First-principles data

r2SCAN+D3(BJ) run on beta-gallium monoselenide (P6₃/mmc, No. 194), atomically thin sheet, thickness 1 layer finished: average nearest-neighbor distance ⟨d_NN⟩ = 2.446 Å, thickness excluding van der Waals radii = 4.755 Å, unit cell dimension a = 3.752 Å
r²SCAN run on TiTaC₂(110) surface (P4/mmm, No. 123), 13.3 Å thick layer finished: E_surf = 1.68 J/m^2
GGA-PBEsol run on CuZnO₂ (Pmma, No. 51), neutral Cu-on-Zn antisite, 32 atoms/cell finished: mean outward displacement of first-shell atoms from the defect site = -0.013 Å, maximum displacement of a host atom from its unrelaxed position = 0.250 Å
DFT-LDA run on AuCuSb (Pmm2), (010) surface, 14.7 Å film (remark: doubtful: it includes the strain energy of another functional's geometry) finished: E_surf = 1.03 J/m^2
r²SCAN run on ordered Ta₀.₅Nb₀.₅Al₃ (Cmmm, No. 65), neutral Ta-on-Al antisite (site 2 of 3), 32-atom supercell, elemental reference states finished: defect formation enthalpy ΔH_f = 1.76 eV
PBE+D3(BJ) run on W2MoS5Te (Cm), sheet, 1 layer finished: average nearest-neighbor distance ⟨d_NN⟩ = 2.437 Å, thickness excluding van der Waals radii = 3.580 Å, unit cell dimension a = 3.217 Å, length of lattice vector b = 16.60 Å
revTPSS run on SrPbSiGeO₆ (Pmmm, No. 47) (remark: doubtful: it includes the strain energy of another functional's geometry) finished: heat of formation = -2.14 eV per atom
GGA-PBE run on stannic selenide, atomically thin sheet finished: CBM depth below vacuum = 5.26 eV
SevenNet-0 (machine-learned potential) run on orthorhombic zinc monoantimonide(010) surface, 7.8 Å thick layer finished: E_surf = 0.23 J/m^2
DFT-LDA run on ScN, (001) film, about 11 Å thick, with In for the outermost Sc finished: CBM depth below vacuum = 4.39 eV
GGA-PBE run on MgHgZnTe₃(11-20) surface (P3m1, No. 156), 4.5 Å thick layer finished: calculated minimum vertical band gap = 2.412 eV
GGA-PBE run on Cu6In3Al2GaO12 (P-31m) finished: calculated band-gap energy = 0.54 eV